Task: estimate the MACE-MPA-0+D3(BJ) (machine-learned potential) result for orthorhombic SbGaO₃ (space group Pcca, #54).
Answer: formation energy -1.78 eV per atom

Task: estimate the r2SCAN+rVV10 result for In2Ga2Se3Te (space group Cm).
Answer: formation energy -0.58 eV per atom

Q: What does PBEsol give for monoclinic BaAgPSe₃ (space group P2₁/m, #11)?
A: The formation energy is -0.67 eV per atom.

Task: estimate the PBEsol result for L21 HfCo₂Ga.
Answer: formation energy -0.51 eV per atom

Q: What does r2SCAN give for tetragonal ordered In₀.₈Al₀.₂As (space group I4̄, #82)?
A: The formation energy is -0.44 eV per atom.

Q: What does PBEsol give for LaInGe (space group C2/m)?
A: The formation energy is -0.63 eV per atom.

Task: estimate the HSE06+D3(BJ) result for rhombohedral HfMoS₄ (space group R3m, #160).
Answer: formation energy -1.26 eV per atom

Task: estimate the PBEsol result for tetragonal NbZn₂Si (space group P4/mmm, #123).
Answer: formation energy -0.20 eV per atom